{"compound": "tetragonal Zr4N5H", "space_group": "#79", "system": "(130) surface", "method": "PET-MAD", "MLIP molecular adsorption energy of NH3 (MLIP-relaxed structures) [eV]": -1.09}